- Ir(C$_2$H$_5$)(CO)$_3$(a) → Ir(CO)$_3$(a) + C$_2$H$_5$(a) on the iridium (111) surface: harmonic transition-state theory on rev-vdW-DF2 (remark: this method missed its lab check on barriers; a ligand is bound by another atom than usual) log10 of the forward rate constant in s⁻¹ at 200 °C 1.9, log10 of the forward rate constant in s⁻¹ at 300 °C 3.7, log10 of the forward rate constant in s⁻¹ at 400 °C 5.0
- reaction OH* → H* + O* on Al/Rh-terminated RhAl(110) precovered with 5.9 Al(CH3) per nm², 1.01 nm² cell: harmonic transition-state theory on optB88-vdW//rev-vdW-DF2 (remark: the same calculation in rev-vdW-DF2 missed its lab check on clean surfaces' barriers; the surface itself rearranges; the layer rearranges into a higher form than its reference, and a lower one may exist; only an estimate, as no saddle converged) log10 of the forward rate constant in s⁻¹ at 200 °C -4.5, log10 of the forward rate constant in s⁻¹ at 300 °C -1.5, log10 of the forward rate constant in s⁻¹ at 400 °C 0.6
- the reaction SiH2I2* → SiHI2* + H* on Si-terminated CoSi2(111) precovered with 3.6 CO per nm², 1.12 nm² cell: harmonic transition-state theory on RPBE//rev-vdW-DF2 (remark: the reactant is unbound in this method, so this means little) log10 of the forward rate constant in s⁻¹ at 200 °C 5.8, log10 of the forward rate constant in s⁻¹ at 300 °C 7.0, log10 of the forward rate constant in s⁻¹ at 400 °C 7.8
- the reaction Al(CH3)Cl2* → AlCl2* + CH3* on Rh(100): harmonic transition-state theory on r²SCAN+rVV10//rev-vdW-DF2 (remark: the same calculation in rev-vdW-DF2 missed its lab check on barriers; the saddle is mainly another motion than the bond's breaking) log10 of the forward rate constant in s⁻¹ at 200 °C 12.1, log10 of the forward rate constant in s⁻¹ at 300 °C 12.1, log10 of the forward rate constant in s⁻¹ at 400 °C 12.1, log10 of the backward rate constant in site⁻¹ s⁻¹ at 300 °C and unit coverages 9.8, log10 of the reaction probability per incident gas molecule at 300 °C 0.0
- reaction AlH3(N(CH3)3)* → AlH2(N(CH3)3)* + H* on Al-terminated Al3Ta(110) precovered with 7.2 Br per nm², 1.4 nm² cell: harmonic transition-state theory on RPBE//rev-vdW-DF2 (remark: the surface itself rearranges; the layer has a lower arrangement that the search missed; may include a further rebuilding of the surface; may be too fast, as any rise to the separated fragments isn't counted; the reactant is unbound in this method, so this means little) log10 of the forward rate constant in s⁻¹ at 200 °C 0.3, log10 of the forward rate constant in s⁻¹ at 300 °C 2.2, log10 of the forward rate constant in s⁻¹ at 400 °C 3.5
- the reaction Al(N(CH3)2)2(Me-amd)* → Al(N(CH3)2)2* + Me-amd* on Al/Cu-terminated η2-CuAl(001) (axes b < c < a), Me-amd: N,N'-dimethylacetamidinate: harmonic transition-state theory on optB88-vdW//rev-vdW-DF2 (remark: the same calculation in rev-vdW-DF2 missed its lab check on barriers; the barrier may be too low, as DFT didn't follow the whole path) log10 of the forward rate constant in s⁻¹ at 200 °C 5.6, log10 of the forward rate constant in s⁻¹ at 300 °C 7.1, log10 of the forward rate constant in s⁻¹ at 400 °C 8.2, log10 of the backward rate constant in site⁻¹ s⁻¹ at 300 °C and unit coverages 1.0, log10 of the reaction probability per incident gas molecule at 300 °C 0.0
- the reaction C2* → 2 C* on Al/Co-terminated CoAl(110) precovered with 14.3 Al per nm², 0.91 nm² cell: harmonic transition-state theory on r²SCAN+rVV10//rev-vdW-DF2 (remark: the same calculation in rev-vdW-DF2 missed its lab check on clean surfaces' barriers; an adsorbed state may be short-lived; the barrier may be too high, as the path starts above the reactants' lowest state; the surface itself rearranges; the slab's lower magnetic state isn't used) log10 of the forward rate constant in s⁻¹ at 200 °C 0.1, log10 of the forward rate constant in s⁻¹ at 300 °C 2.4, log10 of the forward rate constant in s⁻¹ at 400 °C 3.9
- reaction Al(N(CH3)2)(Cp)* → Al(N(CH3)2)* + (Cp)* on Al-terminated D023-ZrAl3(110): harmonic transition-state theory on rev-vdW-DF2 (remark: this method missed its lab check on barriers) log10 of the forward rate constant in s⁻¹ at 200 °C 7.4, log10 of the forward rate constant in s⁻¹ at 300 °C 8.4, log10 of the forward rate constant in s⁻¹ at 400 °C 9.1, log10 of the backward rate constant in site⁻¹ s⁻¹ at 300 °C and unit coverages 11.8
- elementary step SiF$_3$N(CH$_3$)$_2$* → N(CH$_3$)$_2$* + SiF$_3$* over silicon-terminated ZrSi$_2$(021) indexed with c < a < b: harmonic transition-state theory on RPBE//rev-vdW-DF2 (remark: DFT didn't follow the whole path; the reactant is unbound in this method, so this means little) log10 of the forward rate constant in s⁻¹ at 200 °C 0.0, log10 of the forward rate constant in s⁻¹ at 300 °C 1.9, log10 of the forward rate constant in s⁻¹ at 400 °C 3.3
- bond-breaking step Mo(CH$_2$CHCHCH$_2$)$_3$* → Mo(CH$_2$CHCHCH$_2$)$_2$(CH$_2$CHCHCH)* + H* on hydrogen-precovered molybdenum (110), 11.4 H nm⁻², 1.75 nm² cell: harmonic transition-state theory on RPBE//rev-vdW-DF2 (remark: the barrier may be far too high, as the path may not begin at the reactant's lowest pose; may be too fast, as any rise to the separated fragments isn't counted; the reactant is unbound in this method, so this means little) log10 of the forward rate constant in s⁻¹ at 200 °C 2.3, log10 of the forward rate constant in s⁻¹ at 300 °C 4.2, log10 of the forward rate constant in s⁻¹ at 400 °C 5.5
- AlH$_2$(N(CH$_3$)$_3$)* → AlH$_2$* + N(CH$_3$)$_3$* on the Pt(111) surface: harmonic transition-state theory on optB88-vdW//rev-vdW-DF2 (remark: the same calculation in rev-vdW-DF2 missed its lab check on barriers; a pose with a barely broken bond is lower; the path may rise further; only an estimate, as no saddle converged; further bonds break past the saddle) log10 of the forward rate constant in s⁻¹ at 200 °C 9.4, log10 of the forward rate constant in s⁻¹ at 300 °C 9.9, log10 of the forward rate constant in s⁻¹ at 400 °C 10.3
- the reaction SiCl4* → SiCl3* + Cl* on Si-terminated NbSi2(10-12) precovered with 6.5 CH3 per nm², 1.53 nm² cell: harmonic transition-state theory on optB88-vdW//rev-vdW-DF2 (remark: the same calculation in rev-vdW-DF2 missed its lab check on clean surfaces' barriers; the surface itself rearranges; the barrier may be too high, as the path starts above the reactants' lowest state; may include a further rebuilding of the surface; the barrier may be too low, as DFT didn't follow the whole path; may be too fast, as any rise to the separated fragments isn't counted) log10 of the forward rate constant in s⁻¹ at 200 °C -2.2, log10 of the forward rate constant in s⁻¹ at 300 °C 0.5, log10 of the forward rate constant in s⁻¹ at 400 °C 2.5